Simulation summary

* rhombohedral Mg₇Se₆Te (R3m): SevenNet-l3i5 (machine-learned potential) c44 15.91 GPa, polycrystalline Poisson's ratio ν (Hill average) 0.312, aggregate compressional wave velocity V_P 4.505 km s⁻¹, transverse elastic wave velocity in the polycrystal 2.356 km s⁻¹, Debye temperature derived from elastic moduli 258.4 K
* trigonal In₂AlAs₂Sb (P-3m1), -1% (0001) biaxial strain: HSE06 calculated E_gap 0.00 eV